DFT results

PBE+D3 predicts that B2NP (space group Cm, No. 8) (remark: without LO-TO splitting) has a highest-frequency Γ mode without LO–TO splitting of 1047 cm^-1.
r2SCAN gives TaW2 (space group I4/mmm, No. 139) (remark: doubtful: it includes the strain energy of another functional's geometry) a ΔHf of -0.1 eV/atom.